Calculated properties

With r²SCAN+rVV10, we obtain for K2NiF4-type rubidium tetrafluorozincate [I4/mmm] a calculated bandgap of 5.10 eV.
Calculations on AlTlTe2 [I4/mcm] with evGW0 yield a calculated bandgap of 1.31 eV.
With HSE, we obtain for HgLi2GeTe4 [I-4] a calculated bandgap of 1.69 eV.
With HSE, we obtain for NaKSO4 [P3m1] a calculated bandgap of 7.22 eV.
With r²SCAN+rVV10, we obtain for LiLa2O6P [P2/c] a calculated bandgap of 4.99 eV.
With HSE, we obtain for BaMgAs2O7 [P-1] a calculated bandgap of 5.61 eV.
Calculations on KTlCl2 [P4/mmm] with optB86b-vdW yield a calculated bandgap of 2.66 eV.
With HSE, we obtain for CaY2Te4 [P2/m] a calculated bandgap of 1.23 eV.
With DD-r²SCANH with spin-orbit coupling, we obtain for lutetium orthoarsenate [I4_1/a] a calculated bandgap of 7.21 eV.
With G0W0 with spin-orbit coupling, we obtain for CsGeH3 [Cm] a calculated bandgap of 4.88 eV.
With HSE, we obtain for ZnHg2I2Br4 [C222] a calculated bandgap of 2.62 eV.
Calculations on Cu2HgSiTe4 [Pmm2] with r²SCAN+rVV10 yield a calculated bandgap of 0.00 eV.